Computed values

According to HSE06, monoclinic Mg3Zn3S5Se (No. 8) has an a-axis length of 6.836 angstrom, a unit-cell parameter b of 11.88 angstrom, a c-axis lattice parameter of 6.843 angstrom, a volumetric mass density of 3.219 g cm⁻³, an average nearest-neighbor distance ⟨dNN⟩ of 2.387 angstrom and a lattice angle β of the conventional cell of 109.3 deg. According to r2SCAN, Al substituting for Hg in zinc-blende HgSe (F-43m) (1 in 16) has an a-axis length of 6.172 angstrom, a mean dopant-site bond length (CN = 4) of 2.435 angstrom and a volumetric strain based on volume per atom of -0.575 %. According to HSE06, Zn7S4Se3 (Cm) has an a-axis length of 17.07 angstrom, a unit-cell parameter b of 3.921 angstrom and a c-axis lattice parameter of 9.595 angstrom. According to PBEsol, Ge replacing C (Ge_C) in tetragonal RuCo2AlC (No. 123) (16.7% Ge doping) has an a-axis length of 3.719 angstrom, a c-axis lattice parameter of 3.984 angstrom, a mean dopant-site bond length (CN = 6) of 2.387 angstrom and a volumetric strain based on volume per atom of 1.552 %. At the r2SCAN level, cubic WRu2Al (No. 225) shows an a-axis length of 6.089 angstrom. According to r2SCAN, Mg substituting for V in VNbO4 (Pbcn) (1 in 8) has an a-axis length of 4.557 angstrom, a unit-cell parameter b of 11.65 angstrom, a c-axis lattice parameter of 4.850 angstrom, a mean dopant-site bond length (CN = 6) of 2.046 angstrom and a volumetric strain based on volume per atom of 0.083 %. At the r2SCAN level, Bi replacing Sn (Bi_Sn) in cubic Mg4HfSnO8 (No. 216) (sublattice concentration 1/4) shows an a-axis length of 8.621 angstrom, a mean dopant-site bond length (CN = 4) of 2.108 angstrom and a volumetric strain based on volume per atom of 1.154 %. At the r2SCAN level, Sb replacing Sn (Sb_Sn) (site 3 of 4) in monoclinic SnSi2 (No. 6) (sublattice concentration 1/8) shows an a-axis length of 7.176 angstrom, a unit-cell parameter b of 4.122 angstrom, a c-axis lattice parameter of 9.961 angstrom, a mean dopant-site bond length (CN = 4) of 2.687 angstrom and a volumetric strain based on volume per atom of 0.038 %. At the r2SCAN level, Li replacing Nb (Li_Nb) in A15 Nb3Te (8.33% Li doping) shows an a-axis length of 5.260 angstrom, a mean dopant-site bond length (CN = 14) of 3.057 angstrom and a volumetric strain based on volume per atom of -0.601 %. At the r2SCAN level, tetragonal HfTe4 (No. 124) shows an a-axis length of 6.639 angstrom, a c-axis lattice parameter of 7.347 angstrom, a volumetric mass density of 7.064 g cm⁻³, an average nearest-neighbor distance ⟨dNN⟩ of 2.920 angstrom and an average distance d_avg from Te to the 3 nearest atoms of 2.959 angstrom. At the r2SCAN level, Al replacing Si (Al_Si) (12-fold site) in trigonal Ti10Si7 (No. 162) (sublattice concentration 1/14) shows an a-axis length of 7.570 angstrom, a c-axis lattice parameter of 5.228 angstrom, a mean dopant-site bond length (CN = 12) of 2.820 angstrom and a volumetric strain based on volume per atom of 0.790 %. According to PBEsol, Br replacing S (Br_S) in tetragonal UPS (No. 129) (12.5% Br doping) has an a-axis length of 3.748 angstrom, a c-axis lattice parameter of 7.779 angstrom, a mean dopant-site bond length (CN = 5) of 2.873 angstrom and a volumetric strain based on volume per atom of 2.201 %.